Calculated properties

formula & case & functional & mixing energy relative to isostructural Bi$_2$Sb$_2$Se$_3$Te$_3$ and Bi$_2$Sb$_2$S$_3$Te$_3$ sheets [meV atom⁻¹] \\
\hline
Bi2Sb2Se2STe3 & sheet & RPBE+D3 & -1.123 \\